Computed values

With r²SCAN on r²SCAN+rVV10 geometries, we obtain for a surface Ir atom (bonded to H and 9 Ir, and to Si of the adsorbate; 0.2 Å above the adsorbate-free surface's top heavy atom) beside reacted SiH2(NHtBu)2 (split into C8H20N2Si (on Ir) and 2 × H (on Ir)) on pristine Ir(111) (coverage 0.63 per nm²) (remark: other products may be lower) a net Bader charge of the iridium atom in the ground state of -0.50 e and a Bader charge of Ir with the core hole (hole charge included) of -0.59 e. With DFT (r2SCAN), we obtain for an Ir atom dissolved interstitially in amorphous La$_2$O$_3$ (charge +1, mean over cells) (remark: a learned potential made the glass) a Bader charge of Ir in the initial state of the migration of 0.36 e, a net magnetic moment (spin) before the hop of 0.7 μB, a nearest-neighbour distance of Ir in the initial state of migration of 1.98 Å and an initial-state strain energy of the glass matrix for migration of -0.04 eV.